Computed values

crystal & system & functional & remark & average binding energy per atom of the supported cluster, free-atom reference (positive = bound) [eV] \\
\hline
2-atom Sn cluster on the bare, p(2×2)-reconstructed Si(100) surface with buckled dimers & most stable configuration found, no reaction with the surface & r2SCAN+rVV10 & this method missed its lab check & 3.77 \\
a 6-atom Nb cluster on monolayer WSe2 & lowest form found, unreacted with the surface & rev-vdW-DF2 & the same calculation in r2SCAN+rVV10 missed its lab check; the program warned about an electronic state & 4.94 \\